Relaxed structures from a DFT study of Nb on Ge's site in Ge4SeS3 (P-1)

They can include metastable forms and reference structures, such as a clean host or a free molecule. Learned potentials proposed many of the starting structures, and made any amorphous part.

A periodic cell (Ge71NbS54Se18, charge -2, atomic moments summing to 0.7 μB), relaxed in r2SCAN+rVV10 with forces of up to 0.10 eV/Å left:
144
Lattice="6.8548 8.5378 -10.6638 6.9353 8.5062 10.6651 10.3842 -8.4173 -10.6642" pbc="T T T"
Ge 14.58 1.151 -17.345
Ge 13.06 4.744 -14.65
Ge 18.832 4.73 -14.616
Ge 14.454 -0.91 -14.452
Ge 16.523 1.65 -14.441
Se 13.202 2.223 -14.416
S 15.428 5.114 -14.35
S 21.213 5.13 -14.346
S 10.3 2.243 -12.269
S 12.575 5.059 -12.28
S 18.339 5.102 -12.261
S 11.457 -3.406 -12.247
S 13.638 -0.536 -12.22
S 15.997 2.369 -12.209
Ge 11.296 -0.965 -11.969
Ge 10.191 4.66 -11.991
Ge 15.92 4.755 -11.978
Ge 13.624 1.889 -11.921
Ge 12.52 7.476 -11.936
Ge 18.289 7.507 -11.919
Ge 15.407 -1.327 -9.699
Ge 17.162 0.778 -9.658
Ge 10.497 -7.345 -9.368
Ge 12.79 -4.441 -9.385
Ge 9.373 -1.725 -9.379
Ge 8.144 3.957 -9.394
Ge 13.925 3.988 -9.398
Ge 19.602 4.028 -9.439
Ge 11.652 1.114 -9.34
Ge 10.469 6.78 -9.34
Ge 16.286 6.756 -9.321
Ge 22.009 6.827 -9.327
S 12.656 -2.091 -9.131
S 9.267 0.703 -9.059
S 14.875 0.884 -9.061
S 11.539 3.548 -9.075
S 17.288 3.645 -9.14
S 13.876 6.403 -9.051
S 10.353 9.193 -9.053
S 16.156 9.193 -9.054
S 21.912 9.249 -9.057
S 10.397 -4.941 -9.043
S 8.08 6.374 -9.045
S 19.627 6.467 -9.047
S 7.562 -4.979 -6.978
S 6.402 0.666 -6.999
S 12.14 0.702 -6.984
S 5.227 6.321 -6.964
S 10.997 6.364 -6.988
S 16.779 6.387 -6.961
Se 9.801 -2.094 -6.891
Se 8.625 3.564 -6.913
Se 14.394 3.619 -6.912
Se 7.451 9.213 -6.872
Se 13.226 9.254 -6.922
Se 19.001 9.28 -6.902
Ge 12.346 -1.738 -6.809
Ge 16.95 3.946 -6.816
Ge 9.937 -4.622 -6.676
Ge 6.548 -1.74 -6.71
Ge 8.771 1.03 -6.697
Ge 14.503 1.089 -6.653
Ge 5.335 3.906 -6.697
Ge 11.138 3.956 -6.721
Ge 7.605 6.675 -6.677
Ge 13.373 6.727 -6.69
Ge 19.148 6.749 -6.677
Ge 9.968 9.644 -6.691
Ge 15.741 9.625 -6.701
Ge 8.436 -1.022 -3.967
Ge 14.205 -1.004 -3.969
Ge 10.8 1.883 -3.953
Ge 16.58 1.935 -3.965
Ge 15.396 7.575 -3.971
Ge 17.633 10.338 -3.972
Ge 14.226 13.234 -3.979
Ge 5.018 1.849 -3.947
Ge 13.043 4.659 -3.945
Ge 18.855 4.701 -3.937
Ge 11.863 10.322 -3.926
Se 5.177 -0.686 -3.758
Se 16.721 -0.607 -3.756
Ge 7.229 4.657 -3.824
Ge 9.593 7.58 -3.828
Se 14.382 10.701 -3.753
Se 10.954 -0.643 -3.736
S 7.385 2.222 -3.657
S 13.175 2.25 -3.656
S 18.953 2.282 -3.668
Se 9.753 5.038 -3.698
Se 15.553 5.043 -3.728
S 17.763 7.936 -3.678
S 16.601 13.583 -3.686
Se 4.045 4.969 -3.635
S 11.993 7.919 -3.646
Se 8.619 10.631 -3.627
S 6.333 7.786 -3.01
S 2.253 -0.668 -1.591
S 8.037 -0.633 -1.605
S 13.817 -0.587 -1.596
S 4.522 2.094 -1.579
S 10.31 2.193 -1.591
S 16.089 2.229 -1.591
S 12.644 5.07 -1.585
S 14.929 7.892 -1.604
S 11.534 10.756 -1.563
S 13.754 13.555 -1.601
S 6.901 4.825 -1.428
S 9.347 7.858 -1.424
Ge 2.149 1.75 -1.306
Ge 7.914 1.795 -1.299
Ge 13.707 1.827 -1.296
Ge 12.537 7.5 -1.289
Ge 14.86 10.305 -1.269
Ge 11.367 13.151 -1.314
Ge 13.673 15.96 -1.263
Ge 10.266 4.615 -1.245
Ge 16.029 4.653 -1.246
Ge 4.538 4.53 -1.126
Ge 9.152 10.234 -1.119
Nb 7.092 7.173 -0.566
Ge 10.644 6.74 1.2
Ge 5.885 1.071 1.258
Ge 11.666 1.106 1.277
Ge 8.282 3.768 1.263
Ge 14.005 3.934 1.329
Ge 12.843 9.605 1.308
S 8.267 6.212 1.43
S 5.86 3.472 1.575
S 11.61 3.532 1.608
S 13.915 6.352 1.603
S 10.477 9.17 1.566
S 12.71 12.031 1.604
S 7.531 9.056 3.413
Se 5.253 6.405 3.5
S 2.974 3.507 3.645
S 8.749 3.49 3.642
Se 10.972 6.38 3.711
Se 9.759 12.022 3.719
Ge 5.344 3.904 3.914
Ge 7.697 6.741 3.88
Ge 9.854 9.48 3.891
Ge 11.115 3.858 3.967
Ge 9.595 7.45 6.696

A periodic cell (Ge71NbS54Se18, atomic moments summing to 2 μB), relaxed in r2SCAN+rVV10:
144
Lattice="6.8548 8.5378 -10.6638 6.9353 8.5062 10.6651 10.3842 -8.4173 -10.6642" pbc="T T T"
Se 17.802 0.814 -17.533
Ge 14.556 1.169 -17.34
Ge 18.824 4.747 -14.579
Ge 13.058 4.76 -14.625
Ge 14.396 -0.88 -14.455
Ge 16.49 1.712 -14.449
Se 13.194 2.235 -14.399
S 15.432 5.119 -14.327
S 21.204 5.144 -14.312
S 16.649 -0.563 -13.713
S 11.461 -3.394 -12.226
S 13.646 -0.53 -12.184
S 10.297 2.243 -12.244
S 15.992 2.356 -12.177
S 12.574 5.065 -12.248
S 18.327 5.101 -12.225
Ge 11.286 -0.959 -11.957
Ge 10.185 4.664 -11.961
Ge 15.912 4.757 -11.959
Ge 13.609 1.897 -11.909
Ge 12.513 7.48 -11.906
Ge 18.283 7.511 -11.896
Ge 15.099 -1.476 -9.472
Ge 10.486 -7.336 -9.373
Ge 12.845 -4.525 -9.363
Ge 9.304 -1.665 -9.416
Ge 17.237 1.11 -9.43
Ge 8.123 3.984 -9.384
Ge 13.868 4.029 -9.4
Ge 19.696 4.003 -9.426
Ge 16.214 6.815 -9.356
Ge 11.6 1.169 -9.342
Ge 10.441 6.797 -9.329
Ge 22.006 6.851 -9.326
S 10.448 -4.912 -9.051
S 12.79 -2.066 -9.132
S 17.3 3.497 -9.131
S 19.616 6.427 -9.062
S 16.126 9.227 -9.051
S 21.893 9.275 -9.053
S 9.222 0.75 -9.048
S 14.896 0.863 -8.99
S 11.497 3.587 -9.05
S 8.057 6.396 -9.043
S 13.822 6.44 -9.045
S 10.324 9.215 -9.042
S 7.572 -4.956 -6.981
S 6.364 0.702 -6.98
S 12.105 0.733 -6.971
S 16.769 6.34 -7.011
S 5.198 6.351 -6.957
S 10.96 6.389 -6.969
Se 9.839 -2.075 -6.939
Se 8.591 3.591 -6.893
Se 20.138 3.624 -6.922
Se 14.362 3.651 -6.903
Se 13.189 9.281 -6.911
Se 18.974 9.268 -6.907
Ge 9.951 -4.607 -6.681
Ge 6.514 -1.701 -6.686
Ge 12.338 -1.669 -6.725
Ge 8.736 1.062 -6.672
Ge 5.331 3.948 -6.667
Ge 16.89 3.94 -6.727
Ge 11.095 3.989 -6.676
Ge 7.576 6.697 -6.67
Ge 19.135 6.733 -6.691
Ge 13.333 6.754 -6.671
Ge 9.931 9.625 -6.669
Ge 15.701 9.658 -6.688
Ge 14.449 1.139 -6.598
Ge 8.447 -1.02 -3.952
Ge 15.398 7.576 -3.955
Ge 17.625 10.345 -3.954
Ge 14.204 -0.99 -3.931
Ge 5.031 1.872 -3.931
Ge 10.8 1.892 -3.934
Ge 16.577 1.942 -3.936
Ge 13.038 4.667 -3.931
Ge 18.84 4.708 -3.913
Ge 11.853 10.319 -3.921
Ge 14.231 13.23 -3.949
Ge 7.235 4.672 -3.817
Ge 9.579 7.57 -3.818
Se 5.183 -0.663 -3.732
Se 10.959 -0.638 -3.722
Se 16.72 -0.595 -3.748
Se 9.751 5.036 -3.675
Se 15.549 5.047 -3.72
S 17.764 7.942 -3.661
Se 14.371 10.703 -3.729
S 16.606 13.585 -3.656
S 7.394 2.244 -3.63
S 13.175 2.26 -3.643
S 18.95 2.292 -3.645
Se 4.029 4.992 -3.648
S 11.978 7.922 -3.629
Se 8.603 10.64 -3.64
S 2.257 -0.656 -1.579
S 8.034 -0.625 -1.585
S 13.81 -0.586 -1.569
S 4.523 2.132 -1.562
S 10.314 2.203 -1.566
S 16.089 2.238 -1.571
S 12.638 5.069 -1.564
S 14.913 7.896 -1.586
S 11.502 10.745 -1.551
S 13.743 13.553 -1.582
S 6.88 4.905 -1.427
S 9.263 7.865 -1.421
Ge 2.143 1.761 -1.291
Ge 7.921 1.795 -1.281
Ge 13.704 1.833 -1.284
Ge 12.526 7.496 -1.28
Ge 11.358 13.154 -1.291
Ge 13.672 15.964 -1.254
Ge 4.517 4.544 -1.173
Ge 10.266 4.619 -1.219
Ge 16.029 4.658 -1.232
Ge 9.138 10.253 -1.164
Ge 14.855 10.31 -1.242
Nb 6.967 7.271 -0.568
Ge 10.571 6.811 1.204
Ge 5.848 1.09 1.261
Ge 11.655 1.127 1.273
Ge 8.208 3.831 1.264
Ge 13.993 3.96 1.329
Ge 12.828 9.644 1.319
S 8.15 6.313 1.498
S 5.813 3.507 1.6
S 11.602 3.548 1.613
S 13.877 6.387 1.615
S 10.445 9.218 1.594
S 12.684 12.06 1.624
S 7.529 9.134 3.524
S 8.721 3.523 3.643
Se 5.212 6.394 3.613
S 2.959 3.498 3.675
Se 10.944 6.401 3.717
Ge 7.684 6.774 3.894
Ge 9.902 9.517 3.936
Ge 5.329 3.857 3.953
Ge 11.095 3.874 3.968
Ge 9.612 7.45 6.721

A periodic cell (Ge71NbS54Se18, charge +2, atomic moments summing to 0.7 μB), relaxed in r2SCAN+rVV10:
144
Lattice="6.8548 8.5378 -10.6638 6.9353 8.5062 10.6651 10.3842 -8.4173 -10.6642" pbc="T T T"
Ge 14.561 1.181 -17.384
Ge 14.414 -0.95 -14.575
Ge 16.577 1.757 -14.585
Ge 13.133 4.688 -14.61
Ge 18.869 4.797 -14.639
S 21.241 5.159 -14.353
Se 13.294 2.16 -14.349
S 15.516 5.023 -14.286
S 12.616 5.04 -12.253
S 18.406 5.105 -12.259
S 11.507 -3.481 -12.217
S 10.333 2.231 -12.217
S 16.172 2.154 -12.191
S 14.124 -0.635 -12.148
Ge 10.22 4.655 -11.985
Ge 13.8 1.785 -11.87
Ge 16.06 4.663 -11.924
Ge 12.532 7.454 -11.945
Ge 18.32 7.524 -11.908
Ge 11.535 -1.117 -11.812
Ge 9.321 -1.628 -9.476
Ge 10.491 -7.353 -9.403
Ge 12.87 -4.577 -9.368
Ge 15.112 -1.483 -9.365
Ge 17.25 1.153 -9.365
Ge 8.149 3.983 -9.394
Ge 13.879 4.03 -9.399
Ge 19.735 4.015 -9.43
Ge 16.213 6.83 -9.383
Ge 22.027 6.858 -9.35
Ge 11.617 1.179 -9.336
Ge 10.466 6.78 -9.337
S 12.839 -2.081 -9.154
S 10.47 -4.928 -9.078
S 9.234 0.764 -9.055
S 17.317 3.508 -9.145
S 11.513 3.59 -9.055
S 8.082 6.391 -9.063
S 13.831 6.442 -9.053
S 19.635 6.434 -9.083
S 10.334 9.202 -9.07
S 16.134 9.243 -9.103
S 21.898 9.279 -9.079
S 14.927 0.849 -8.938
S 7.587 -4.947 -7.02
Se 9.846 -2.083 -7.002
S 6.351 0.712 -7.034
S 12.105 0.74 -6.957
S 5.219 6.355 -6.975
S 10.986 6.39 -6.968
S 16.785 6.369 -7.036
Se 8.611 3.584 -6.898
Se 14.372 3.67 -6.897
Se 7.444 9.224 -6.897
Se 13.203 9.303 -6.944
Se 18.984 9.275 -6.923
Ge 6.476 -1.694 -6.783
Ge 9.964 -4.61 -6.724
Ge 12.326 -1.66 -6.725
Ge 8.722 1.053 -6.68
Ge 5.36 3.951 -6.705
Ge 11.118 3.987 -6.68
Ge 16.898 3.978 -6.728
Ge 7.597 6.695 -6.704
Ge 19.154 6.745 -6.721
Ge 13.355 6.77 -6.676
Ge 9.957 9.605 -6.696
Ge 15.709 9.727 -6.749
Ge 14.435 1.167 -6.525
Ge 8.492 -1.103 -3.963
Ge 5.045 1.846 -3.969
Ge 10.813 1.89 -3.966
Ge 16.582 1.927 -3.954
Ge 14.279 13.21 -3.994
Ge 14.229 -0.976 -3.943
Ge 7.261 4.667 -3.869
Ge 13.062 4.674 -3.95
Ge 18.814 4.681 -3.949
Ge 15.56 7.558 -3.924
Ge 11.883 10.316 -3.93
Ge 17.727 10.261 -3.889
Se 5.213 -0.691 -3.777
Se 16.737 -0.599 -3.781
Ge 9.582 7.572 -3.849
Se 10.984 -0.646 -3.744
S 13.188 2.263 -3.666
S 18.953 2.27 -3.682
Se 4.01 4.944 -3.73
Se 15.588 5.035 -3.716
Se 8.656 10.687 -3.72
Se 14.403 10.688 -3.75
S 16.655 13.544 -3.691
S 7.402 2.262 -3.617
Se 9.749 5.056 -3.65
S 11.963 7.918 -3.594
S 17.942 7.871 -3.52
S 6.384 7.797 -3.386
S 2.289 -0.681 -1.63
S 8.06 -0.653 -1.603
S 13.837 -0.577 -1.583
S 4.529 2.129 -1.6
S 10.347 2.188 -1.587
S 16.1 2.223 -1.585
S 12.672 5.057 -1.575
S 14.967 7.9 -1.583
S 11.488 10.759 -1.572
S 13.778 13.541 -1.63
S 6.717 5.121 -1.473
S 9.002 7.966 -1.452
Ge 2.145 1.722 -1.328
Ge 7.967 1.761 -1.283
Ge 13.717 1.835 -1.298
Ge 12.588 7.478 -1.269
Ge 14.889 10.325 -1.26
Ge 11.394 13.181 -1.327
Ge 13.704 15.948 -1.294
Ge 4.374 4.516 -1.233
Ge 10.313 4.591 -1.189
Ge 16.044 4.627 -1.223
Ge 9.112 10.394 -1.214
Nb 6.61 7.494 -0.893
Ge 10.437 6.928 1.007
Ge 8.116 3.928 1.146
Ge 5.847 1.082 1.226
Ge 11.676 1.118 1.25
Ge 14.011 3.95 1.285
S 7.988 6.447 1.314
Ge 12.821 9.671 1.268
S 5.769 3.52 1.55
S 11.618 3.54 1.548
S 13.907 6.396 1.529
S 10.413 9.294 1.535
S 12.701 12.078 1.591
S 8.691 3.589 3.513
Se 10.912 6.429 3.537
S 7.559 9.148 3.532
S 2.98 3.479 3.661
Se 5.24 6.378 3.654
Se 9.782 12.053 3.726
Ge 7.729 6.762 3.762
Ge 5.354 3.816 3.926
Ge 11.059 3.926 3.881
Ge 9.949 9.528 3.908
Ge 9.644 7.405 6.673

A periodic cell (Ge31NbS24Se8, charge +3), relaxed in r2SCAN+rVV10:
64
Lattice="2.3529 -11.3034 -0.0003 -11.5463 -0.0593 -0.0006 -3.515 2.8268 -10.6645" pbc="T T T"
Ge -1.089 -7.341 -9.472
Ge -6.811 -7.371 -9.371
Ge -4.63 -4.701 -9.354
Ge -8.088 -1.783 -9.424
Ge -2.223 -1.839 -9.416
Ge -11.389 0.99 -9.36
Ge -5.721 1.008 -9.402
Ge -10.32 -4.587 -9.35
S -4.633 -2.299 -9.155
S -13.811 0.56 -9.166
S -9.16 -7.857 -9.135
S -3.407 -7.887 -9.122
S -12.731 -5.028 -9.057
S -10.464 -2.177 -9.073
S -8.091 0.655 -9.086
S -6.983 -4.986 -8.992
Se -0.518 -7.835 -7.055
S -4.02 -5.065 -7.054
S -5.115 0.565 -7.114
S -9.849 -5.005 -7.009
S -10.936 0.63 -6.979
Se -6.323 -7.803 -6.932
Se -7.566 -2.113 -6.944
Se -1.794 -2.143 -6.885
Ge -3.816 -7.461 -6.756
Ge -9.588 -7.408 -6.759
Ge -5.036 -1.83 -6.772
Ge -2.729 0.929 -6.83
Ge -1.674 -4.663 -6.706
Ge -10.808 -1.781 -6.7
Ge -8.559 0.984 -6.718
Ge -7.491 -4.624 -6.608
Ge -1.821 -6.647 -4.151
Ge -4.162 -9.597 -4.066
S -1.709 -9.159 -3.953
Ge -11.121 -3.795 -4.011
Ge -8.968 -1.095 -4.013
Ge -7.672 -6.81 -3.904
Se -10.91 -6.333 -3.859
Ge -5.274 -3.889 -3.923
Ge -3.1 -1.117 -3.895
Ge -9.955 -9.52 -3.834
Se -6.439 -0.775 -3.821
Se -5.136 -6.429 -3.686
S -8.759 -3.476 -3.699
S -2.916 -3.482 -3.496
Se -12.217 -0.705 -3.55
S -7.6 -9.191 -3.437
S -2.133 -6.6 -1.677
S -4.25 -9.257 -1.64
Nb -1.694 -9.218 -1.63
S 0.725 -8.93 -1.555
S -8.128 -6.295 -1.581
S -5.847 -3.49 -1.594
S 0.028 -3.516 -1.567
S -9.259 -0.725 -1.566
S -3.771 -0.287 -1.584
Ge -4.532 -6.827 -1.264
Ge -10.517 -6.552 -1.318
Ge -8.23 -3.88 -1.323
Ge -6.093 -1.104 -1.298
Ge -6.998 -9.718 -1.083
Ge -2.267 -3.944 -1.129
Ge -11.587 -1.189 -1.04

A periodic cell (Ge31NbS24Se8, charge +3), relaxed in r2SCAN+rVV10 with forces of up to 0.28 eV/Å left:
64
Lattice="2.3529 -11.3034 -0.0003 -11.5463 -0.0593 -0.0006 -3.515 2.8268 -10.6645" pbc="T T T"
Ge -1.128 -7.288 -9.538
Ge -5.739 0.993 -9.49
Ge -6.858 -7.274 -9.432
Ge -10.351 -4.608 -9.361
Ge -13.721 -1.914 -9.421
Ge -8.048 -1.797 -9.434
Ge -11.427 0.997 -9.41
Ge -4.74 -4.685 -9.349
S -9.166 -7.857 -9.193
S -3.506 -7.829 -9.233
S -4.595 -2.326 -9.158
S -10.423 -2.202 -9.053
S -13.8 0.56 -9.148
S -8.107 0.629 -9.092
S -12.733 -4.99 -9.008
S -7.054 -4.944 -8.976
Se -0.586 -7.804 -7.065
S -4.058 -5.05 -7.114
S -5.149 0.62 -7.131
Se -6.359 -7.803 -7.038
S -9.839 -5.048 -6.995
Se -7.533 -2.109 -6.926
Se -1.763 -2.131 -6.907
S -10.873 0.57 -6.93
Ge -9.642 -7.437 -6.807
Ge -3.883 -7.415 -6.767
Ge -5.01 -1.78 -6.754
Ge -2.796 0.998 -6.832
Ge -1.678 -4.654 -6.659
Ge -10.777 -1.888 -6.67
Ge -8.441 0.967 -6.723
Ge -7.492 -4.62 -6.554
Ge -9.54 -9.792 -4.726
Ge -7.678 -6.781 -3.991
Ge -11.078 -3.929 -4.012
Ge -5.275 -3.825 -3.982
Ge -8.836 -1.122 -3.97
Ge -4.018 -9.509 -3.857
Ge -1.847 -6.903 -3.855
Ge -2.996 -1.087 -3.894
Se -10.913 -6.519 -3.766
Se -5.164 -6.356 -3.795
S -7.418 -9.191 -3.743
S -8.694 -3.532 -3.716
Se -12.044 -0.834 -3.72
Se -6.311 -0.719 -3.745
S -2.886 -3.503 -3.635
S -1.687 -9.25 -3.197
S -4.653 -9.127 -1.554
S -8.06 -6.325 -1.613
S -5.775 -3.505 -1.616
S 0.042 -3.543 -1.604
S -9.155 -0.737 -1.581
S -2.304 -6.356 -1.53
Ge -8.153 -3.897 -1.358
S -3.453 -0.664 -1.432
Ge -7.025 -9.613 -1.328
S 1.029 -8.968 -1.283
Ge -4.732 -6.694 -1.296
Ge -10.422 -6.491 -1.284
Ge -2.356 -3.921 -1.283
Ge -5.93 -1.127 -1.266
Ge -11.504 -1.181 -1.192
Nb -1.057 -9.633 -0.837

A periodic cell (Ge31NbS24Se8, charge +1, atomic moments summing to 1.4 μB), relaxed in r2SCAN+rVV10 with forces of up to 0.12 eV/Å left:
64
Lattice="2.3529 -11.3034 -0.0003 -11.5463 -0.0593 -0.0006 -3.515 2.8268 -10.6645" pbc="T T T"
Ge -12.57 -7.461 -9.539
Ge -6.843 -7.296 -9.469
Ge -4.708 -4.652 -9.471
Ge -13.755 -1.9 -9.49
Ge -8.067 -1.812 -9.488
Ge -5.716 0.926 -9.501
Ge -10.311 -4.645 -9.402
Ge -11.403 0.952 -9.436
S -3.444 -7.879 -9.282
S -9.143 -7.885 -9.203
S -4.624 -2.28 -9.198
S -13.81 0.539 -9.17
S -12.693 -5.07 -9.105
S -10.433 -2.23 -9.121
S -8.103 0.609 -9.142
S -7.041 -4.956 -9.043
S -4.04 -5.066 -7.202
Se -6.34 -7.812 -7.07
S -10.926 0.594 -7.059
S -5.135 0.586 -7.139
Se -0.556 -7.84 -7.032
S -9.831 -5.073 -7.037
Se -1.775 -2.163 -6.974
Se -7.551 -2.131 -6.979
Ge -9.597 -7.477 -6.794
Ge -3.853 -7.427 -6.841
Ge -1.666 -4.691 -6.758
Ge -5.021 -1.818 -6.798
Ge -8.549 0.948 -6.775
Ge -2.755 0.938 -6.823
Ge -10.802 -1.815 -6.749
Ge -7.483 -4.643 -6.641
Ge -7.761 -6.787 -3.975
Ge -11.141 -3.929 -3.998
Ge -5.36 -3.86 -4.006
Ge -8.88 -1.109 -3.993
Ge -9.971 -9.577 -3.892
Ge -3.982 -9.533 -3.884
Ge -1.91 -6.886 -3.867
Ge -3.117 -1.095 -3.932
Se -5.237 -6.395 -3.836
S -7.585 -9.182 -3.673
Se -10.976 -6.456 -3.73
S -8.756 -3.528 -3.722
S -2.977 -3.513 -3.708
Se -12.141 -0.788 -3.749
Se -6.351 -0.745 -3.747
S -1.707 -9.203 -3.159
S -4.665 -9.148 -1.593
S -8.09 -6.341 -1.611
S -2.393 -6.294 -1.577
S -5.836 -3.568 -1.637
S -0.049 -3.533 -1.63
S -9.25 -0.723 -1.623
S 1.207 -9.147 -1.474
S -3.493 -0.806 -1.52
Ge -8.228 -3.925 -1.366
Ge -7.026 -9.607 -1.31
Ge -4.782 -6.708 -1.338
Ge -2.463 -3.878 -1.348
Ge -11.611 -1.187 -1.265
Ge -5.872 -1.169 -1.258
Ge -10.449 -6.772 -1.237
Nb -1.096 -9.729 -0.77

A periodic cell (Ge71NbS54Se18, charge +1, atomic moments summing to 1.4 μB), relaxed in r2SCAN+rVV10:
144
Lattice="6.8548 8.5378 -10.6638 6.9353 8.5062 10.6651 10.3842 -8.4173 -10.6642" pbc="T T T"
Se 17.804 0.821 -17.543
Ge 14.559 1.18 -17.366
Ge 13.074 4.753 -14.635
Ge 18.845 4.763 -14.602
Ge 14.399 -0.909 -14.489
Ge 16.514 1.747 -14.465
Se 13.206 2.229 -14.405
S 15.448 5.1 -14.33
S 21.218 5.151 -14.323
S 16.689 -0.579 -13.786
S 12.585 5.067 -12.264
S 11.482 -3.403 -12.22
S 13.735 -0.536 -12.191
S 10.304 2.252 -12.235
S 16.023 2.337 -12.167
S 18.35 5.107 -12.248
Ge 10.194 4.674 -11.966
Ge 15.946 4.761 -11.96
Ge 11.353 -0.98 -11.927
Ge 13.639 1.9 -11.917
Ge 12.523 7.483 -11.916
Ge 18.3 7.521 -11.899
Ge 10.482 -7.337 -9.383
Ge 12.837 -4.541 -9.37
Ge 9.299 -1.661 -9.42
Ge 15.08 -1.489 -9.425
Ge 11.598 1.171 -9.351
Ge 17.243 1.162 -9.417
Ge 8.126 3.988 -9.393
Ge 13.867 4.035 -9.409
Ge 19.702 4.023 -9.429
Ge 16.212 6.823 -9.364
Ge 10.443 6.79 -9.334
Ge 22.01 6.855 -9.335
S 12.792 -2.071 -9.143
S 17.301 3.523 -9.142
S 11.501 3.588 -9.067
S 19.616 6.44 -9.06
S 10.328 9.209 -9.057
S 16.125 9.235 -9.077
S 21.894 9.278 -9.069
S 10.446 -4.908 -9.048
S 9.223 0.754 -9.04
S 14.91 0.858 -8.98
S 8.056 6.401 -9.039
S 13.821 6.446 -9.045
S 7.571 -4.946 -6.997
S 6.364 0.713 -7.002
S 12.108 0.738 -6.98
S 5.207 6.362 -6.968
S 10.965 6.394 -6.972
S 16.775 6.361 -7.02
Se 9.834 -2.066 -6.944
Se 8.599 3.604 -6.898
Se 20.15 3.643 -6.932
Se 14.366 3.656 -6.912
Se 13.189 9.291 -6.916
Se 18.976 9.286 -6.918
Ge 9.943 -4.596 -6.684
Ge 6.511 -1.691 -6.724
Ge 12.331 -1.663 -6.726
Ge 8.73 1.074 -6.671
Ge 5.348 3.956 -6.695
Ge 11.108 3.99 -6.696
Ge 16.894 3.961 -6.733
Ge 7.578 6.709 -6.673
Ge 13.335 6.764 -6.674
Ge 19.137 6.757 -6.693
Ge 9.935 9.62 -6.688
Ge 15.703 9.679 -6.718
Ge 14.447 1.148 -6.585
Ge 8.456 -1.032 -3.95
Ge 5.042 1.866 -3.956
Ge 10.822 1.885 -3.958
Ge 15.452 7.565 -3.964
Ge 14.244 13.226 -3.961
Ge 14.205 -0.981 -3.923
Ge 16.589 1.933 -3.948
Ge 13.051 4.665 -3.933
Ge 18.82 4.705 -3.917
Ge 11.851 10.324 -3.918
Ge 17.637 10.338 -3.938
Se 16.725 -0.601 -3.766
Ge 7.249 4.66 -3.84
Ge 9.605 7.558 -3.829
Se 5.185 -0.663 -3.744
Se 10.964 -0.639 -3.726
S 13.192 2.256 -3.65
S 18.957 2.29 -3.654
Se 4.017 4.988 -3.672
Se 9.762 5.038 -3.684
Se 15.567 5.041 -3.724
Se 8.611 10.656 -3.653
Se 14.365 10.7 -3.734
S 16.614 13.583 -3.66
S 7.406 2.243 -3.64
S 11.985 7.92 -3.615
S 17.82 7.935 -3.629
S 2.267 -0.648 -1.582
S 8.044 -0.627 -1.578
S 13.822 -0.578 -1.563
S 4.539 2.14 -1.583
S 10.336 2.198 -1.59
S 16.109 2.241 -1.586
S 12.658 5.065 -1.564
S 14.938 7.9 -1.609
S 13.755 13.556 -1.601
S 11.494 10.756 -1.548
S 6.857 4.949 -1.441
S 9.218 7.881 -1.42
Ge 2.152 1.764 -1.301
Ge 7.946 1.787 -1.293
Ge 13.722 1.842 -1.287
Ge 12.567 7.487 -1.277
Ge 11.372 13.173 -1.301
Ge 13.684 15.972 -1.266
Ge 4.484 4.537 -1.192
Ge 10.296 4.606 -1.218
Ge 16.047 4.662 -1.232
Ge 9.142 10.311 -1.171
Ge 14.869 10.319 -1.25
Nb 6.906 7.324 -0.726
Ge 8.177 3.849 1.232
Ge 10.541 6.852 1.173
Ge 5.843 1.087 1.252
Ge 11.65 1.132 1.26
Ge 13.987 3.962 1.316
Ge 12.825 9.655 1.302
S 8.099 6.354 1.404
S 5.8 3.512 1.592
S 11.597 3.555 1.599
S 13.872 6.392 1.579
S 10.432 9.245 1.592
S 12.688 12.066 1.601
S 7.535 9.149 3.512
S 8.705 3.547 3.604
Se 5.209 6.395 3.635
S 2.962 3.494 3.663
Se 10.935 6.427 3.675
Ge 7.693 6.78 3.83
Ge 11.072 3.904 3.942
Ge 9.91 9.54 3.94
Ge 5.328 3.842 3.951
Ge 9.61 7.45 6.72
